Br3CuMn (P2_1/m) | r²SCAN+U+rVV10 | net magnetic moment 0.00 μB per atom
polar orthorhombic hafnium oxide (Pca2_1), titanium–scandium complex (Ti_{Hf}–Sc_{Hf}) | DFT-HSE06 (remark: the host may rearrange around Sc_Hf–Ti_Hf(+2); another spin is within 0.1 eV) | net spin moment (charge +2) 3 μB
GdAl0.75Sc0.25O3 (Pnma), random alloy | DFT-r2SCAN | mean nearest neighbour distances (Al–O) 1.93 Å | mean nearest neighbour distances (Sc–O) 2.05 Å
MgSe2Zn (P-4m2), magnesium vacancy migration, ion charge: 2, path: the easiest | r²SCAN+rVV10 on a learned potential's paths | migration barrier 0.71 eV
S4VY (P-1) | r²SCAN+rVV10 | calculated least direct gap 1.64 eV
Ge3Sb2O9 (P63/m), Sn on Sb's site | DD-RSH-CAM | transition level above valence band (+1/0) 1.52 eV | transition level below conduction band (+1/0) 4.32 eV | transition level above valence band (0/-1) 2.51 eV | transition level below conduction band (0/-1) 3.34 eV
Fe2CoGe (F-43m), dilute Ga solute | DFT-r2SCAN (remark: it replaces Ge) | heat of solution at saturation 0.24 eV | change of volume 1.0 Å³ per solute atom
CsO6UV(100) surface (P2_1/c), terminated by Cs over O, from the bulk band edges | DFT-r2SCAN | ionization potential 5.49 eV
Ra2Se3Sr (P-3m1), hydrogen interstitial | r²SCAN+rVV10 with HSE06 band edges | transition level above valence band (+1/-1) 1.62 eV | transition level below conduction band (+1/-1) 1.34 eV
AgInW2O8 (P2/c), (100) surface, ending in half a plane of Ag over O | DFT-r2SCAN | surface energy 0.62 J/m²
VW3(100) surface (Fm-3m), terminated by 2 W over VW and, on the other side, terminated by VW over 2 W | DFT-r2SCAN | mean surface energy 4.35 J/m² | mean tensile surface stress averaged over directions 2.5 N/m
VWO4 (Cmmm), neutral W vacancy, W-rich | r²SCAN+U | change of net moment -6 μB